DFT results

* 2D TaOBrI (NbOI$_2$ prototype), Br top / I bottom, initialized with a polar distortion and relaxed: DFT (PBEsol) (remark: the same calculation in r2SCAN+rVV10 missed its lab check; it has no polar well) metal off-center displacement along the metal–oxygen chain axis 0.000 Å
* 2D NbOCl$_2$ (monolayer, NbOI$_2$ prototype), ε$_{xx}$ = ε$_{yy}$ = -1%, geometry optimized from a polar structure: DFT (PBEsol) (remark: the same calculation in r2SCAN+rVV10 missed its lab check) metal off-center displacement along the metal–oxygen chain axis 0.076 Å
* 2D NbOBr$_2$ (monolayer, NbOI$_2$ prototype), ε$_{xx}$ = ε$_{yy}$ = -1%, geometry optimized from a polar structure: DFT (PBEsol) (remark: the same calculation in r2SCAN+rVV10 missed its lab check) metal off-center displacement along the metal–oxygen chain axis 0.049 Å